We ran r2SCAN on 2H-TaLiS<sub>2</sub> (under uniaxial strain of -1% in the [1-100] direction) (remark: doubtful) and found that its electron effective mass is 0.49 electron masses.

We ran r2SCAN on Ti3Ni3Ge2Si (Imm2) (remark: doubtful) and found that its electron effective mass is 0.91 electron masses.

We ran LDA on RbH<sub>2</sub>I (Pmmn, No. 59) and found that its electron effective mass is 0.49 electron masses.

When MnGe<sub>4</sub>S<sub>5</sub> (I4, No. 79) is calculated with HISS (remark: not the ground state), the electron effective mass is 0.36 electron masses.

When ScCsS<sub>2</sub> (P6<sub>3</sub>/mmc, No. 194) is calculated with r2SCAN, the electron effective mass is 0.58 electron masses.

We ran HSE06 on CdZn4S2Se3 (Imm2) and found that its electron effective mass is 0.15 electron masses.

When Al<sub>4</sub>N<sub>3</sub>P (Cm, No. 8) is calculated with PBEsol (remark: doubtful: the gap is so narrow that the bands may be inverted), the electron effective mass is 0.26 electron masses.

When NaAlS2 (P-3m1) is calculated with PBEsol, the electron effective mass is 0.46 electron masses.

When ordered Mg<sub>0.5</sub>Zn<sub>0.5</sub>S (Pmc2<sub>1</sub>, No. 26) (under uniaxial strain of -3.6% in the [010] direction) is calculated with r2SCAN, the electron effective mass is 0.25 electron masses.

We ran PBEsol on ZnCu<sub>2</sub>SiS<sub>2</sub>Se<sub>2</sub> (Fmm2, No. 42) (at 4 GPa) and found that its electron effective mass is 0.16 electron masses.

When tungstenite (WS<sub>2</sub>) (P6<sub>3</sub>/mmc, No. 194) (shear strain of +1.2% between the [11-20] and [1-100] directions) is calculated with MVS (remark: doubtful), the electron effective mass is 0.55 electron masses.

When Zn<sub>2</sub>Cd<sub>2</sub>RbAs<sub>3</sub> (P-4m2, No. 115) is calculated with PBEsol (remark: doubtful: the gap is so narrow that the bands may be inverted), the electron effective mass is 0.18 electron masses.